DFT results

crystal  space group  case  functional  remark  result
In3Pd2  P-3m1  niobium substitutional on palladium, 5.56% Nb doping  r2SCAN-L  -  density of states N(E) averaged over approximately EF ± 0.4 eV 0.349 states/eV per atom
TaScS4  P2/m  two-dimensional structure, 3-layer  vdW-DF  -  energy of cleavage 0.35 J m⁻²
Zr3Te  P4/mmm  (110) surface, 5.2 Å film  PBEsol  -  density of states N(E) averaged over approximately EF ± 0.2 eV 1.530 states/eV per atom
Sb6S4Se2Te3  -  neutral antimony vacancy (site 5 of 6) in a sheet, 30-site supercell, all Δμ = 0 relative to the elemental phases  r²SCAN  doubtful: it includes the strain energy of another functional's geometry  ΔEf 1.58 eV
C38-type AlMnGe  -  chromium substitutional on manganese, 1 of 8 replaced  PET-OMat-S (machine-learned potential)  -  energy of substitution 0.34 eV
CdMg2S2Se  Cmc2_1  -  LDA  -  hole conductivity effective mass (directional harmonic mean) 0.525 mₑ
TiTaMo4  Cmmm  -  HSE06  -  density of states N(E) averaged over approximately EF ± 0.2 eV 0.474 states/eV per atom
SrBa3Sb4H4  P1  -  LDA  doubtful: it includes the strain energy of another functional's geometry  ΔE_mix vs. P1 BaSbH and P1 SrSbH 8.136 meV/atom